Calculations on the reaction cod* + O* → cyclo[CCH2CH2CHCHCH2CH2CH]* + OH* on Ru(0001) (cod: 1,5-cyclooctadiene) with rev-vdW-DF2 (remark: this method missed its lab check) yield an activation barrier from the separately adsorbed reactants of 1.26 eV.
With optB88-vdW//rev-vdW-DF2, we obtain for the surface reaction CH₂C* + O* ⟶ CHC* + OH* on the Mo(321) slab (remark: the same calculation in rev-vdW-DF2 missed its lab check) an activation barrier from the separately adsorbed reactants of 1.38 eV.